| compound | symmetry | case | method | remark | result |
|---|---|---|---|---|---|
| Y2RhSn | P21/m | (100) surface, 11.6 Å film | r²SCAN+D3(BJ) | - | surface energy σ 1.29 J/m2 |
| Ge₃SSeTe | P1 | - | hybrid DFT (HSE06) | - | calculated largest E_g near the Fermi energy 0.563 eV; calculated E_LUMO − E_HOMO 0.563 eV |
| Bi₄Te₄SO | P2/m | - | r²SCAN+D3(BJ) | - | cell volume per atom 29.7 Å3/atom |
| ordered CaMg₁.₅Zn₀.₅ (101̄0) surface | P6₃/mmc | d_slab = 10.6 Å | DFT (r2SCAN) | - | average DOS within approximately ±0.2 eV of the Fermi level 0.769 states/eV per atom |
| ZrWN₂ | P6̄m2 | Zr-site Hf (HfZr), 1-in-8 replacement | DFT (r2SCAN) | - | lattice parameter along the a axis 3.656 Å; c-axis length 4.414 Å; average distance from the dopant site to its 5 nearest neighbors 2.114 Å; ΔV/V (per-atom volumes) -0.217 % |
| Cs₂TeCl₄Br₂ (101) surface | I4/mmm | d_slab = 12.2 Å | hybrid DFT (HSE06) | - | surface energy σ 0.05 J/m2 |
| Li₂Ni₁₃Au₅ | I4̄ | distant pair | hybrid DFT (HSE06) | doubtful: it includes the strain energy of another functional's geometry | energy change ΔE on forming the pair from isolated defects 2.797 eV |
| BaPd2PSb | Fmmm | Se substituting for P, 1 in 6 | PET-OMat-S (machine-learned potential) | - | substitution energy -0.20 eV |
| SnGe11 | Pm | neutral Ge vacancy (site 9 of 11), 24-atom cell | GFN1-xTB (tight binding) | - | average DOS within approximately ±0.4 eV of the Fermi level 0.330 states/eV per atom |
| ScPS₄ | P1̄ | - | HSE06+D3 | - | lattice parameter along the a axis 6.204 Å; b lattice parameter 6.467 Å; c-axis length 6.819 Å; ρ_calc 2.513 g cm⁻³; mean nearest-neighbour distance 2.110 Å; mean interlayer d-spacing 6.806 Å |
| ordered WS₀.₅Se₁.₅ | Imm2 | neutral W self-interstitial (Wᵢ), 24-atom supercell, elemental reference states | rVV10 | doubtful: the cells may differ in a second way, such as a distortion that only some of them made, so their differences needn't come from the stated change | ΔE_f 4.66 eV |
| Sc2Pt5Zn | Pbam | (100) surface, 8.3 Å film | HSEsol | - | calculated energy band gap 0.00 eV |